Compound & System & Theory & Remark & Initial-state oxygen 1s core-electron binding energy minus its mean value in the film without defects [eV] & Initial-state ΔBE(O 1s) vs. the same atom without the defect [eV] \\
\hline
a-InGaZnO$_4$ & O atom (bonded to 2 Ga and 1 Zn; 2.80 Å from the defect) at an O vacancy (charge 0; the missing O was bonded to 1 In and 3 Ga; nearest metals Ga at 1.8 Å, Ga at 2.3 Å, Ga at 2.3 Å, In at 2.4 Å and Ga at 3.6 Å) & r2SCAN meta-GGA & not checked against measurements; a learned potential made the glass; it may ionize in a larger cell; with the core hole its sign may differ & -0.15 & -0.14 \\